Relaxed structures from a DFT study of the reaction N-H* + AlMe3 → N-AlMe2* + CH4 (first ligand exchange) on GaN(10-10), with one NH2 on each top Ga and one H on each top N

They can include metastable forms, forms that only their symmetry keeps from distorting, and reference structures, such as a clean host or a free molecule. Many lattices were held, and may come from another functional. Learned potentials proposed many of the starting structures, and made any amorphous part.

A slab (48 Ga, 36 H and 60 N atoms), relaxed in r2SCAN+rVV10 with the first 72 atoms held:
144
Lattice="10.8451 0 0 -4.9375 9.0948 0 0 0 30" pbc="T T F"
H 2.153 0.94 6
H 4.947 2.454 6.001
H 7.739 3.969 6
H -0.313 5.485 6.001
H 2.476 7.003 6
H 5.271 8.517 6.001
H 4.32 0.944 6.148
H 7.113 2.458 6.148
H -0.94 3.975 6.149
H 1.854 5.49 6.149
H 4.644 7.007 6.148
H -3.407 8.523 6.148
N 1.445 0.383 6.471
N 4.237 1.899 6.471
N 7.03 3.414 6.471
N -1.023 4.93 6.472
N 1.769 6.446 6.472
N 4.561 7.962 6.471
H 8.385 1.216 7.479
H 0.332 2.733 7.479
H 3.125 4.248 7.479
H 5.918 5.764 7.479
H -2.135 7.279 7.479
H 0.656 8.796 7.479
Ga 1.394 0.711 8.309
Ga 4.186 2.227 8.309
Ga 6.979 3.743 8.309
Ga -1.074 5.258 8.309
Ga 1.718 6.775 8.31
Ga 4.51 8.29 8.309
N 8.537 0.934 8.448
N 0.484 2.45 8.448
N 3.276 3.966 8.448
N 6.068 5.481 8.448
N -1.985 6.997 8.448
N 0.807 8.513 8.448
Ga 6.809 0.778 9.312
N 3.084 0.95 9.274
Ga -1.244 2.294 9.312
N 5.876 2.466 9.274
Ga 1.548 3.81 9.312
N 8.668 3.982 9.274
Ga 4.341 5.326 9.312
N 0.615 5.498 9.275
Ga -3.712 6.841 9.312
N 3.407 7.013 9.274
Ga -0.92 8.357 9.312
N 6.199 8.529 9.274
N 7.122 0.198 11.127
Ga 2.79 1.514 11.105
N -0.93 1.714 11.127
Ga 5.582 3.03 11.106
N 1.862 3.23 11.127
Ga 8.374 4.546 11.106
N 4.654 4.745 11.127
Ga 0.321 6.062 11.106
N -3.399 6.261 11.127
Ga 3.113 7.577 11.106
N -0.607 7.777 11.128
Ga 5.905 9.093 11.105
Ga 5.421 0.001 12.048
N 1.697 0.198 12.031
Ga 8.213 1.517 12.047
N 4.489 1.714 12.031
Ga 0.16 3.033 12.048
N 7.282 3.229 12.032
Ga 2.952 4.549 12.048
N -0.771 4.745 12.031
Ga 5.745 6.064 12.048
N 2.021 6.261 12.031
Ga -2.309 7.58 12.048
N 4.813 7.777 12.031
Ga 1.395 0.758 13.866
N 8.516 0.954 13.879
Ga 4.186 2.276 13.867
N 0.463 2.47 13.879
Ga 6.98 3.789 13.866
N 3.254 3.987 13.88
Ga -1.073 5.305 13.866
N 6.047 5.501 13.88
Ga 1.718 6.824 13.867
N -2.006 7.017 13.879
Ga 4.511 8.336 13.866
N 0.786 8.534 13.88
Ga 6.817 0.755 14.806
N 3.096 0.956 14.792
Ga 9.608 2.271 14.806
N 5.888 2.471 14.791
Ga 1.554 3.787 14.805
N -2.164 3.987 14.792
Ga 4.348 5.303 14.806
N 0.627 5.504 14.792
Ga 7.139 6.819 14.806
N 3.42 7.019 14.792
Ga -0.915 8.335 14.805
N -4.634 8.534 14.792
Ga -0.008 0.016 16.613
N 7.113 0.194 16.636
Ga 2.782 1.534 16.613
N 9.904 1.71 16.636
Ga 5.577 3.05 16.612
N 1.849 3.227 16.636
Ga -2.477 4.565 16.612
N 4.643 4.743 16.637
Ga 0.314 6.081 16.613
N 7.435 6.26 16.636
Ga 3.109 7.596 16.614
N -0.619 7.774 16.636
N 1.716 0.176 17.498
N 4.509 1.69 17.495
N 7.302 3.207 17.495
N -0.753 4.724 17.498
N 2.041 6.237 17.497
N 4.834 7.753 17.501
Ga 8.218 1.479 17.6
Ga 0.163 2.996 17.602
Ga 2.958 4.507 17.602
Ga 5.752 6.024 17.605
Ga -2.305 7.544 17.602
Ga 0.49 9.055 17.602
H 1.533 0.552 18.437
H 4.329 2.064 18.435
H 7.122 3.581 18.434
H -0.934 5.099 18.437
H 1.86 6.613 18.436
H 4.652 8.13 18.44
N 8.522 0.828 19.349
N 0.475 2.33 19.345
N 3.268 3.848 19.347
N 6.068 5.346 19.343
N -1.993 6.883 19.346
N 0.801 8.393 19.347
H 7.809 0.141 19.595
H -0.246 1.65 19.591
H 2.552 3.163 19.593
H 5.345 4.668 19.587
H -2.707 6.196 19.591
H 0.082 7.712 19.593
H 5.713 0.012 20.07
H 8.491 1.543 20.07
H 0.453 3.04 20.072
H 3.237 4.563 20.069
H 6.058 6.047 20.077
H -2.024 7.596 20.07

A slab (1 Al, 3 C, 48 Ga, 45 H and 60 N atoms), relaxed in r2SCAN+rVV10 with the first 72 atoms held:
157
Lattice="10.8451 0 0 -4.9375 9.0948 0 0 0 30" pbc="T T F"
H 2.153 0.94 6
H 4.947 2.454 6.001
H 7.739 3.969 6
H -0.313 5.485 6.001
H 2.476 7.002 6
H 5.27 8.517 6.001
H 4.32 0.944 6.148
H 7.113 2.458 6.148
H -0.94 3.975 6.149
H 1.854 5.49 6.149
H 4.644 7.007 6.148
H -3.407 8.523 6.148
N 1.445 0.383 6.471
N 4.237 1.899 6.471
N 7.03 3.414 6.471
N -1.023 4.93 6.472
N 1.769 6.446 6.472
N 4.561 7.962 6.471
H 8.385 1.216 7.479
H 0.332 2.733 7.479
H 3.125 4.248 7.479
H 5.918 5.764 7.479
H -2.136 7.279 7.479
H 0.656 8.796 7.479
Ga 1.394 0.711 8.309
Ga 4.186 2.227 8.309
Ga 6.978 3.742 8.309
Ga -1.074 5.258 8.31
Ga 1.718 6.775 8.31
Ga 4.51 8.29 8.309
N 8.537 0.934 8.448
N 0.484 2.45 8.448
N 3.276 3.966 8.448
N 6.068 5.481 8.448
N -1.985 6.997 8.448
N 0.807 8.513 8.448
Ga 6.809 0.778 9.312
N 3.084 0.95 9.274
Ga -1.244 2.294 9.312
N 5.876 2.466 9.274
Ga 1.548 3.81 9.312
N 8.668 3.982 9.274
Ga 4.341 5.326 9.312
N 0.615 5.498 9.275
Ga -3.712 6.842 9.312
N 3.407 7.013 9.274
Ga -0.92 8.357 9.312
N 6.199 8.529 9.274
N 7.122 0.198 11.128
Ga 2.79 1.514 11.105
N -0.93 1.714 11.127
Ga 5.582 3.03 11.106
N 1.862 3.23 11.127
Ga 8.374 4.546 11.106
N 4.654 4.746 11.127
Ga 0.321 6.062 11.106
N -3.399 6.261 11.127
Ga 3.113 7.577 11.106
N -0.607 7.777 11.128
Ga 5.905 9.093 11.105
Ga 5.421 0.001 12.048
N 1.697 0.198 12.031
Ga 8.213 1.517 12.047
N 4.49 1.714 12.031
Ga 0.16 3.033 12.048
N 7.282 3.229 12.032
Ga 2.952 4.549 12.048
N -0.771 4.745 12.031
Ga 5.744 6.064 12.048
N 2.021 6.261 12.031
Ga -2.309 7.58 12.048
N 4.813 7.777 12.031
Ga 1.395 0.757 13.865
N 8.516 0.954 13.878
Ga 4.188 2.274 13.868
N 0.466 2.472 13.876
Ga 6.974 3.788 13.866
N 3.26 3.988 13.877
Ga -1.076 5.307 13.865
N 6.049 5.503 13.882
Ga 1.717 6.826 13.866
N -2.005 7.02 13.883
Ga 4.509 8.334 13.866
N 0.786 8.538 13.885
Ga 6.82 0.759 14.816
N 3.093 0.955 14.795
Ga 9.605 2.275 14.792
N 5.886 2.471 14.796
Ga 1.561 3.791 14.792
N 8.676 3.989 14.791
Ga 4.349 5.304 14.811
N 0.624 5.503 14.791
Ga 7.141 6.819 14.81
N 3.416 7.017 14.791
Ga -0.913 8.336 14.811
N -4.632 8.533 14.788
Ga 10.818 0.016 16.604
N 7.123 0.201 16.642
Ga 2.794 1.537 16.616
N -0.931 1.724 16.618
Ga 5.581 3.043 16.624
N 1.867 3.237 16.627
Ga 8.348 4.554 16.612
N 4.655 4.744 16.638
Ga 0.321 6.096 16.609
N 7.443 6.258 16.649
Ga 3.1 7.595 16.616
N -0.618 7.778 16.646
N 1.699 0.183 17.489
N 4.509 1.681 17.501
Ga 0.169 3.014 17.517
N 7.303 3.192 17.506
N -0.763 4.73 17.482
N 2.034 6.228 17.501
N 4.825 7.75 17.479
Ga 8.244 1.459 17.647
Ga 2.98 4.521 17.609
Ga 5.755 6.04 17.611
Ga -2.3 7.554 17.606
Ga 0.513 9.053 17.621
H 4.29 2.02 18.444
H 7.086 3.539 18.448
H 1.829 6.648 18.423
H 4.648 8.174 18.403
H 1.525 0.455 18.457
H -0.925 5.01 18.451
N 8.81 0.904 19.323
N 3.308 3.816 19.332
N 0.876 8.342 19.324
N 0.42 2.679 19.424
N 6.019 5.404 19.366
N -2.021 7.302 19.452
H 1.342 2.265 19.573
H 4.281 3.979 19.592
H 8.19 0.218 19.744
H -0.018 8.044 19.725
H 0.53 3.604 19.839
H 6.902 5.73 19.751
H -1.837 6.378 19.83
H 5.308 5.737 20.011
H -2.747 7.704 20.038
H 1.26 9.03 19.964
H -2.277 4.195 20.089
H 2.76 4.228 20.081
Al 9.77 1.927 20.516
H 6.155 2.358 20.463
C -1.878 3.694 20.986
H 4.634 1.658 21.091
C 5.573 2.144 21.361
H -1.158 4.385 21.45
H 8.119 3.632 21.678
H 0.832 0.768 21.87
H 5.363 3.082 21.875
C -0.26 0.854 21.964
H 6.151 1.493 22.018
H 5.261 8.921 21.979
H -0.442 1.271 22.961

A slab (1 Al, 3 C, 48 Ga, 45 H and 60 N atoms), relaxed in r2SCAN+rVV10 with the first 72 atoms held:
157
Lattice="10.8451 0 0 -4.9375 9.0948 0 0 0 30" pbc="T T F"
H 2.153 0.94 6
H 4.947 2.454 6.001
H 7.739 3.969 6
H -0.313 5.485 6.001
H 2.476 7.002 6
H 5.27 8.517 6.001
H 4.32 0.944 6.148
H 7.113 2.458 6.148
H -0.94 3.975 6.149
H 1.854 5.49 6.149
H 4.644 7.007 6.148
H -3.407 8.523 6.148
N 1.445 0.383 6.471
N 4.237 1.899 6.471
N 7.03 3.414 6.471
N -1.023 4.93 6.472
N 1.769 6.446 6.472
N 4.561 7.962 6.471
H 8.385 1.216 7.479
H 0.332 2.733 7.479
H 3.125 4.248 7.479
H 5.918 5.764 7.479
H -2.136 7.279 7.479
H 0.656 8.796 7.479
Ga 1.394 0.711 8.309
Ga 4.186 2.227 8.309
Ga 6.978 3.742 8.309
Ga -1.074 5.258 8.31
Ga 1.718 6.775 8.31
Ga 4.51 8.29 8.309
N 8.537 0.934 8.448
N 0.484 2.45 8.448
N 3.276 3.966 8.448
N 6.068 5.481 8.448
N -1.985 6.997 8.448
N 0.807 8.513 8.448
Ga 6.809 0.778 9.312
N 3.084 0.95 9.274
Ga -1.244 2.294 9.312
N 5.876 2.466 9.274
Ga 1.548 3.81 9.312
N 8.668 3.982 9.274
Ga 4.341 5.326 9.312
N 0.615 5.498 9.275
Ga -3.712 6.842 9.312
N 3.407 7.013 9.274
Ga -0.92 8.357 9.312
N 6.199 8.529 9.274
N 7.122 0.198 11.128
Ga 2.79 1.514 11.105
N -0.93 1.714 11.127
Ga 5.582 3.03 11.106
N 1.862 3.23 11.127
Ga 8.374 4.546 11.106
N 4.654 4.746 11.127
Ga 0.321 6.062 11.106
N -3.399 6.261 11.127
Ga 3.113 7.577 11.106
N -0.607 7.777 11.128
Ga 5.905 9.093 11.105
Ga 5.421 0.001 12.048
N 1.697 0.198 12.031
Ga 8.213 1.517 12.047
N 4.49 1.714 12.031
Ga 0.16 3.033 12.048
N 7.282 3.229 12.032
Ga 2.952 4.549 12.048
N -0.771 4.745 12.031
Ga 5.744 6.064 12.048
N 2.021 6.261 12.031
Ga -2.309 7.58 12.048
N 4.813 7.777 12.031
Ga 1.396 0.755 13.865
N 8.519 0.957 13.878
Ga 4.185 2.276 13.866
N 0.464 2.469 13.879
Ga 6.977 3.791 13.869
N 3.256 3.989 13.877
Ga -1.075 5.305 13.867
N 6.05 5.505 13.883
Ga 1.715 6.823 13.866
N -2.004 7.018 13.88
Ga 4.509 8.336 13.865
N 0.789 8.537 13.881
Ga 6.818 0.762 14.802
N 3.096 0.953 14.787
Ga 9.609 2.275 14.803
N 5.884 2.473 14.794
Ga 1.556 3.788 14.803
N 8.678 3.988 14.799
Ga 4.347 5.304 14.806
N 0.625 5.502 14.791
Ga -3.7 6.819 14.813
N 3.416 7.02 14.79
Ga -0.91 8.334 14.81
N 6.21 8.532 14.789
Ga -0.007 0.023 16.605
N 7.124 0.214 16.637
Ga 2.784 1.53 16.608
N 9.907 1.721 16.637
Ga 5.567 3.044 16.619
N 1.867 3.232 16.626
Ga -2.476 4.56 16.623
N 4.652 4.744 16.635
Ga 0.315 6.08 16.614
Ga 3.09 7.6 16.607
N -0.61 7.774 16.638
N -3.391 6.259 16.65
N 1.711 0.173 17.485
N 4.503 1.678 17.496
N 7.288 3.208 17.507
N -0.745 4.711 17.499
N 2.036 6.234 17.492
N 4.822 7.756 17.469
Ga 8.223 1.505 17.58
Ga 0.202 2.987 17.602
Ga 2.975 4.519 17.606
Ga 5.762 6.031 17.591
Ga -2.295 7.558 17.62
Ga 0.505 9.05 17.616
H 1.476 0.54 18.417
H 4.277 2.002 18.443
H 7.068 3.564 18.447
H 1.857 6.633 18.425
H 4.676 8.033 18.44
H -0.886 5.015 18.464
N 0.547 2.259 19.308
N 0.963 8.399 19.324
N 8.547 1.012 19.438
N 3.228 3.869 19.353
N 6.036 5.46 19.354
N -1.908 7.212 19.424
H 9.559 0.877 19.54
H 8.099 0.104 19.6
H 1.497 2.513 19.589
H 4.187 3.906 19.687
H -2.228 4.283 19.75
H 0.151 7.865 19.652
H 6.812 5.947 19.794
H -1.994 6.28 19.816
H 6.005 0.056 20.002
H 5.646 2.344 20.028
H -0.063 2.61 20.04
H 5.232 5.6 19.959
H 2.659 4.319 20.065
H -2.333 7.855 20.084
C -2.03 3.937 20.771
C 6.067 2.232 21.036
H -0.968 4.104 20.989
Al 8.052 2.108 21.055
H 8.256 4.614 21.431
H 5.529 1.405 21.516
H 5.771 3.14 21.578
H 9.973 0.968 22.386
C 8.885 1.062 22.504
H 8.486 0.042 22.57
H 8.724 1.517 23.489

A slab (1 Al, 3 C, 48 Ga, 45 H and 60 N atoms), relaxed in r2SCAN+rVV10 with the first 72 atoms held:
157
Lattice="10.8451 0 0 -4.9375 9.0948 0 0 0 30" pbc="T T F"
H 2.153 0.94 6
H 4.947 2.454 6.001
H 7.739 3.969 6
H -0.313 5.485 6.001
H 2.476 7.002 6
H 5.27 8.517 6.001
H 4.32 0.944 6.148
H 7.113 2.458 6.148
H -0.94 3.975 6.149
H 1.854 5.49 6.149
H 4.644 7.007 6.148
H -3.407 8.523 6.148
N 1.445 0.383 6.471
N 4.237 1.899 6.471
N 7.03 3.414 6.471
N -1.023 4.93 6.472
N 1.769 6.446 6.472
N 4.561 7.962 6.471
H 8.385 1.216 7.479
H 0.332 2.733 7.479
H 3.125 4.248 7.479
H 5.918 5.764 7.479
H -2.136 7.279 7.479
H 0.656 8.796 7.479
Ga 1.394 0.711 8.309
Ga 4.186 2.227 8.309
Ga 6.978 3.742 8.309
Ga -1.074 5.258 8.31
Ga 1.718 6.775 8.31
Ga 4.51 8.29 8.309
N 8.537 0.934 8.448
N 0.484 2.45 8.448
N 3.276 3.966 8.448
N 6.068 5.481 8.448
N -1.985 6.997 8.448
N 0.807 8.513 8.448
Ga 6.809 0.778 9.312
N 3.084 0.95 9.274
Ga -1.244 2.294 9.312
N 5.876 2.466 9.274
Ga 1.548 3.81 9.312
N 8.668 3.982 9.274
Ga 4.341 5.326 9.312
N 0.615 5.498 9.275
Ga -3.712 6.842 9.312
N 3.407 7.013 9.274
Ga -0.92 8.357 9.312
N 6.199 8.529 9.274
N 7.122 0.198 11.128
Ga 2.79 1.514 11.105
N -0.93 1.714 11.127
Ga 5.582 3.03 11.106
N 1.862 3.23 11.127
Ga 8.374 4.546 11.106
N 4.654 4.746 11.127
Ga 0.321 6.062 11.106
N -3.399 6.261 11.127
Ga 3.113 7.577 11.106
N -0.607 7.777 11.128
Ga 5.905 9.093 11.105
Ga 5.421 0.001 12.048
N 1.697 0.198 12.031
Ga 8.213 1.517 12.047
N 4.49 1.714 12.031
Ga 0.16 3.033 12.048
N 7.282 3.229 12.032
Ga 2.952 4.549 12.048
N -0.771 4.745 12.031
Ga 5.744 6.064 12.048
N 2.021 6.261 12.031
Ga -2.309 7.58 12.048
N 4.813 7.777 12.031
Ga 1.39 0.755 13.865
N 8.521 0.957 13.876
Ga 4.183 2.279 13.864
N 0.46 2.47 13.88
Ga 6.98 3.793 13.868
N 3.255 3.992 13.877
Ga -1.077 5.301 13.868
N 6.053 5.508 13.884
Ga 1.713 6.826 13.864
N -2.005 7.016 13.883
Ga 4.511 8.336 13.865
N 0.787 8.538 13.878
Ga 6.822 0.768 14.794
N 3.094 0.954 14.782
Ga 9.605 2.272 14.817
N 5.883 2.476 14.786
Ga 1.552 3.79 14.8
N 8.677 3.989 14.803
Ga 4.348 5.31 14.802
N 0.623 5.507 14.795
Ga -3.699 6.819 14.823
N 3.411 7.021 14.788
Ga -0.915 8.335 14.797
N 6.209 8.529 14.792
Ga -0.011 0.024 16.612
N 7.117 0.216 16.626
Ga 2.762 1.534 16.599
N 9.9 1.714 16.643
Ga 5.577 3.064 16.606
N 1.861 3.239 16.623
Ga 8.367 4.547 16.635
N 4.657 4.76 16.629
Ga 0.305 6.073 16.617
Ga 3.098 7.614 16.601
N -0.607 7.78 16.639
N -3.381 6.26 16.666
Ga 5.421 0.017 17.505
N 1.714 0.166 17.484
N 4.485 1.707 17.479
N 7.28 3.201 17.504
N -0.741 4.704 17.505
N 2.032 6.245 17.494
N 4.815 7.757 17.474
Ga 0.196 2.967 17.611
Ga 2.982 4.512 17.589
Ga 5.764 6.047 17.605
Ga -2.291 7.563 17.637
Ga 8.238 1.485 17.677
H 1.464 0.581 18.401
H 4.263 2.056 18.421
H 7.059 3.539 18.449
H 4.62 8.077 18.425
H -0.897 4.983 18.476
H 1.896 6.524 18.466
N 0.641 2.214 19.271
N 3.308 3.902 19.332
N 8.37 0.902 19.442
N 5.997 5.48 19.376
N -1.76 7.259 19.428
N 0.858 8.776 19.42
H 9.314 0.547 19.607
H 1.514 2.577 19.647
H 4.253 4.112 19.648
H 1.899 8.878 19.58
H -2.313 4.302 19.69
H 0.4 7.916 19.733
H 6.901 5.715 19.773
H -1.863 6.318 19.803
H 5.4 0.433 19.991
H -0.071 2.293 19.989
H 5.308 5.852 20.024
H 2.677 4.226 20.058
H -2.264 7.859 20.076
H 5.516 2.435 20.215
C -2.056 3.911 20.684
H -0.972 4.027 20.814
Al 8.048 2.039 20.956
C 6.06 2.262 21.156
H 8.31 4.577 21.416
H 5.56 1.436 21.684
H 5.848 3.156 21.758
H 10.022 1.022 22.331
C 8.941 1.145 22.484
H 8.54 0.142 22.68
H 8.829 1.711 23.417

A slab (1 Al, 3 C, 48 Ga, 45 H and 60 N atoms), relaxed in r2SCAN+rVV10 with the first 72 atoms held:
157
Lattice="10.8451 0 0 -4.9375 9.0948 0 0 0 30" pbc="T T F"
H 2.153 0.94 6
H 4.947 2.454 6.001
H 7.739 3.969 6
H -0.313 5.485 6.001
H 2.476 7.002 6
H 5.27 8.517 6.001
H 4.32 0.944 6.148
H 7.113 2.458 6.148
H -0.94 3.975 6.149
H 1.854 5.49 6.149
H 4.644 7.007 6.148
H -3.407 8.523 6.148
N 1.445 0.383 6.471
N 4.237 1.899 6.471
N 7.03 3.414 6.471
N -1.023 4.93 6.472
N 1.769 6.446 6.472
N 4.561 7.962 6.471
H 8.385 1.216 7.479
H 0.332 2.733 7.479
H 3.125 4.248 7.479
H 5.918 5.764 7.479
H -2.136 7.279 7.479
H 0.656 8.796 7.479
Ga 1.394 0.711 8.309
Ga 4.186 2.227 8.309
Ga 6.978 3.742 8.309
Ga -1.074 5.258 8.31
Ga 1.718 6.775 8.31
Ga 4.51 8.29 8.309
N 8.537 0.934 8.448
N 0.484 2.45 8.448
N 3.276 3.966 8.448
N 6.068 5.481 8.448
N -1.985 6.997 8.448
N 0.807 8.513 8.448
Ga 6.809 0.778 9.312
N 3.084 0.95 9.274
Ga -1.244 2.294 9.312
N 5.876 2.466 9.274
Ga 1.548 3.81 9.312
N 8.668 3.982 9.274
Ga 4.341 5.326 9.312
N 0.615 5.498 9.275
Ga -3.712 6.842 9.312
N 3.407 7.013 9.274
Ga -0.92 8.357 9.312
N 6.199 8.529 9.274
N 7.122 0.198 11.128
Ga 2.79 1.514 11.105
N -0.93 1.714 11.127
Ga 5.582 3.03 11.106
N 1.862 3.23 11.127
Ga 8.374 4.546 11.106
N 4.654 4.746 11.127
Ga 0.321 6.062 11.106
N -3.399 6.261 11.127
Ga 3.113 7.577 11.106
N -0.607 7.777 11.128
Ga 5.905 9.093 11.105
Ga 5.421 0.001 12.048
N 1.697 0.198 12.031
Ga 8.213 1.517 12.047
N 4.49 1.714 12.031
Ga 0.16 3.033 12.048
N 7.282 3.229 12.032
Ga 2.952 4.549 12.048
N -0.771 4.745 12.031
Ga 5.744 6.064 12.048
N 2.021 6.261 12.031
Ga -2.309 7.58 12.048
N 4.813 7.777 12.031
Ga 1.391 0.754 13.865
N 8.522 0.957 13.876
Ga 4.184 2.278 13.864
N 0.46 2.47 13.88
Ga 6.981 3.792 13.868
N 3.255 3.991 13.878
Ga -1.076 5.301 13.869
N 6.054 5.508 13.884
Ga 1.713 6.825 13.865
N -2.005 7.015 13.883
Ga 4.511 8.336 13.865
N 0.787 8.538 13.878
Ga 6.823 0.767 14.794
N 3.095 0.952 14.78
Ga 9.607 2.271 14.818
N 5.885 2.475 14.786
Ga 1.553 3.79 14.8
N 8.678 3.988 14.804
Ga 4.349 5.31 14.802
N 0.623 5.507 14.798
Ga -3.698 6.818 14.824
N 3.412 7.021 14.79
Ga -0.914 8.333 14.798
N 6.21 8.528 14.792
Ga -0.01 0.022 16.612
N 7.117 0.213 16.627
Ga 2.764 1.533 16.596
N 9.902 1.713 16.643
Ga 5.578 3.064 16.604
N 1.862 3.238 16.623
Ga 8.37 4.546 16.636
N 4.659 4.761 16.629
Ga 0.308 6.071 16.621
Ga 3.098 7.611 16.604
N -0.605 7.778 16.642
N -3.38 6.259 16.668
Ga 5.419 0.019 17.506
N 1.716 0.166 17.481
N 4.486 1.709 17.474
N 7.281 3.199 17.504
N -0.74 4.702 17.508
N 2.035 6.241 17.5
N 4.817 7.756 17.475
Ga 0.198 2.966 17.612
Ga 2.985 4.507 17.591
Ga 5.766 6.046 17.608
Ga -2.289 7.563 17.639
Ga 8.239 1.483 17.674
H 1.467 0.582 18.398
H 4.26 2.063 18.414
H 4.624 8.075 18.427
H 7.064 3.53 18.451
H -0.898 4.979 18.479
H 1.897 6.523 18.471
N 0.645 2.207 19.27
N 3.339 3.877 19.323
N 8.368 0.904 19.441
N 5.987 5.485 19.384
N -1.766 7.269 19.432
N 0.854 8.805 19.425
H 9.305 0.531 19.602
H 4.28 4.123 19.631
H 1.895 8.916 19.586
H 1.519 2.563 19.65
H -2.338 4.312 19.697
H 6.899 5.696 19.778
H -1.853 6.326 19.805
H 0.403 7.945 19.75
H 5.386 0.463 19.986
H -0.066 2.278 19.99
H 5.312 5.884 20.03
H 2.706 4.168 20.061
H -2.292 7.858 20.075
H 5.537 2.455 20.344
C -2.044 3.919 20.679
H -0.957 4.043 20.774
Al 8.092 2.036 20.968
C 6.114 2.234 21.255
H 8.34 4.576 21.43
H 5.64 1.375 21.753
H 5.92 3.091 21.914
H 10.163 1.051 22.216
C 9.088 1.137 22.431
H 8.73 0.116 22.618
H 9.012 1.672 23.385

A slab (1 Al, 3 C, 48 Ga, 45 H and 60 N atoms), relaxed in r2SCAN+rVV10 with the first 72 atoms held:
157
Lattice="10.8451 0 0 -4.9375 9.0948 0 0 0 30" pbc="T T F"
H 2.153 0.94 6
H 4.947 2.454 6.001
H 7.739 3.969 6
H -0.313 5.485 6.001
H 2.476 7.002 6
H 5.27 8.517 6.001
H 4.32 0.944 6.148
H 7.113 2.458 6.148
H -0.94 3.975 6.149
H 1.854 5.49 6.149
H 4.644 7.007 6.148
H -3.407 8.523 6.148
N 1.445 0.383 6.471
N 4.237 1.899 6.471
N 7.03 3.414 6.471
N -1.023 4.93 6.472
N 1.769 6.446 6.472
N 4.561 7.962 6.471
H 8.385 1.216 7.479
H 0.332 2.733 7.479
H 3.125 4.248 7.479
H 5.918 5.764 7.479
H -2.136 7.279 7.479
H 0.656 8.796 7.479
Ga 1.394 0.711 8.309
Ga 4.186 2.227 8.309
Ga 6.978 3.742 8.309
Ga -1.074 5.258 8.31
Ga 1.718 6.775 8.31
Ga 4.51 8.29 8.309
N 8.537 0.934 8.448
N 0.484 2.45 8.448
N 3.276 3.966 8.448
N 6.068 5.481 8.448
N -1.985 6.997 8.448
N 0.807 8.513 8.448
Ga 6.809 0.778 9.312
N 3.084 0.95 9.274
Ga -1.244 2.294 9.312
N 5.876 2.466 9.274
Ga 1.548 3.81 9.312
N 8.668 3.982 9.274
Ga 4.341 5.326 9.312
N 0.615 5.498 9.275
Ga -3.712 6.842 9.312
N 3.407 7.013 9.274
Ga -0.92 8.357 9.312
N 6.199 8.529 9.274
N 7.122 0.198 11.128
Ga 2.79 1.514 11.105
N -0.93 1.714 11.127
Ga 5.582 3.03 11.106
N 1.862 3.23 11.127
Ga 8.374 4.546 11.106
N 4.654 4.746 11.127
Ga 0.321 6.062 11.106
N -3.399 6.261 11.127
Ga 3.113 7.577 11.106
N -0.607 7.777 11.128
Ga 5.905 9.093 11.105
Ga 5.421 0.001 12.048
N 1.697 0.198 12.031
Ga 8.213 1.517 12.047
N 4.49 1.714 12.031
Ga 0.16 3.033 12.048
N 7.282 3.229 12.032
Ga 2.952 4.549 12.048
N -0.771 4.745 12.031
Ga 5.744 6.064 12.048
N 2.021 6.261 12.031
Ga -2.309 7.58 12.048
N 4.813 7.777 12.031
Ga 1.395 0.755 13.865
N 8.519 0.956 13.877
Ga 4.184 2.276 13.866
N 0.464 2.469 13.879
Ga 6.977 3.791 13.869
N 3.256 3.989 13.877
Ga -1.075 5.305 13.867
N 6.049 5.505 13.883
Ga 1.715 6.823 13.866
N -2.004 7.018 13.88
Ga 4.509 8.336 13.865
N 0.789 8.537 13.881
Ga 6.818 0.762 14.802
N 3.096 0.953 14.787
Ga 9.609 2.275 14.802
N 5.884 2.473 14.794
Ga 1.556 3.788 14.803
N 8.678 3.988 14.798
Ga 4.347 5.304 14.806
N 0.625 5.503 14.791
Ga -3.7 6.82 14.812
N 3.416 7.02 14.791
Ga -0.91 8.334 14.81
N 6.209 8.532 14.79
Ga -0.007 0.023 16.607
N 7.124 0.214 16.638
Ga 2.782 1.53 16.608
N 9.906 1.72 16.637
Ga 5.569 3.044 16.618
N 1.867 3.232 16.626
Ga -2.476 4.561 16.622
N 4.651 4.743 16.636
Ga 0.315 6.08 16.613
N -3.391 6.261 16.648
Ga 3.092 7.6 16.609
N -0.61 7.775 16.638
N 1.712 0.174 17.486
N 4.503 1.679 17.495
N 7.289 3.21 17.505
N -0.745 4.712 17.498
N 2.036 6.233 17.493
N 4.824 7.754 17.473
Ga 8.222 1.509 17.58
Ga 0.201 2.987 17.602
Ga 2.975 4.518 17.607
Ga 5.763 6.029 17.59
Ga -2.295 7.557 17.619
Ga 0.505 9.049 17.614
H 1.477 0.54 18.419
H 4.281 1.993 18.445
H 7.068 3.579 18.441
H 1.858 6.631 18.426
H 4.678 8.029 18.444
H -0.885 5.02 18.462
N 0.535 2.26 19.31
N 6.064 5.437 19.34
N 0.957 8.398 19.324
N 8.537 1.015 19.439
N 3.2 3.878 19.362
N -1.909 7.197 19.42
H 9.547 0.876 19.546
H 8.083 0.11 19.597
H 1.48 2.529 19.596
H 0.151 7.85 19.644
H 4.155 3.835 19.704
H -2.186 4.265 19.774
H 6.792 5.969 19.808
H -2.028 6.269 19.811
H 5.246 5.473 19.94
H 5.986 0.051 20.007
H 5.66 2.361 19.997
H -0.084 2.615 20.035
H 2.661 4.367 20.071
H -2.303 7.856 20.084
C -2.027 3.923 20.804
C 6.053 2.244 21.016
Al 8.037 2.099 21.061
H -0.973 4.085 21.059
H 8.239 4.607 21.439
H 5.496 1.422 21.482
H 5.757 3.154 21.553
H 9.934 0.933 22.4
C 8.844 1.019 22.501
H 3.511 9.09 22.532
H 8.662 1.446 23.495
